Computed values

## amorphous HfO2 surface carrying 6.7 × 10¹⁴ OH/cm², gain peak (mostly the O-H stretch of weakly hydrogen-bonded OH bonded to two Hf; the lower in wavenumber of 2 such) in the infrared difference spectrum (after less before, reacting groups only, field normal to the surface, 20 cm-1 line width) of the step O-H* + HfCl4 → O-HfCl3* + HCl, simulation cell of 1.2 nm²
r²SCAN+rVV10 results
remark: not checked against measurements; one small patch, and a learned potential made the glass; the product may have lower forms
IR band strength gained per cell, quoted for a single line with the same peak height: 69 km/mol